{"compound": "Co diffusion along the coincidence interface of Cu(111) with O-terminated α-quartz SiO2(0001)", "system": "matched at 4:1 surface cells, rotated by 0°, SiO2 strained by 2.8% and 2.8%", "method": "RPBE", "remark": "the same calculation in r2SCAN missed its lab check; an idealized interface; may depend on the cell's width", "activation energy for migration of the Co interstitial or interstitialcy along [-101] [eV]": 0.33}